Calculated properties

With DFT-r2SCAN, we obtain for substitutional N on the O site near the interface of SiO₂ on the polar faces of Al₀.₂₅Ga₀.₇₅N (amorphous SiO₂ on Al₀.₂₅Ga₀.₇₅N(0001) (metal polarity), interface 1, 2.2 Å into the SiO₂, Si coordination 2) (remark: one site in one model; includes a wider rearrangement of the stack; the same calculation in HSE06 missed its lab check) a transition level above valence band of Al0.25Ga0.75N (+2/+1) of 0.30 eV and a transition level above valence band of Al0.25Ga0.75N (0/-1) of 0.67 eV. With HISS, we obtain for an interfacial N dangling bond backed by three Ga, with Cl added, in Si₃N₄ on the polar faces of Al₀.₂₅Ga₀.₇₅N (1.0 Å inside Al₀.₂₅Ga₀.₇₅N from interface 2, Si₃N₄/Al₀.₂₅Ga₀.₇₅N on the (0001̄) N face) (remark: one site in one model; a metastable level in HSE06; a lower structure may be missing; the passivant also bonds to other atoms; the passivant doesn't stay bonded at the defect; the defect moves or rebonds away from this site; the same calculation in HSE06 missed its lab check) a transition level above valence band of Al0.25Ga0.75N (0/-1) of 2.72 eV. Calculations on interstitial H near the interface of Al2O3 on Al0.25Ga0.75N(0001) (2.4 Å into the Al0.25Ga0.75N from interface 2, the N face, (000-1), of Al0.25Ga0.75N against Al2O3, bonded to 1 N at charge +1, bonded to 2 Al + 1 Ga at charge -1) with DFT-HSE06 (remark: one site in one model; a metastable level; this method missed its lab check) yield a transition level above valence band of Al0.25Ga0.75N (0/-1) of 1.91 eV, a transition level below conduction band of Al0.25Ga0.75N (0/-1) of 1.81 eV, a transition level above valence band of amorphous Al2O3 (0/-1) of 2.94 eV and a transition level below conduction band of amorphous Al2O3 (0/-1) of 2.50 eV.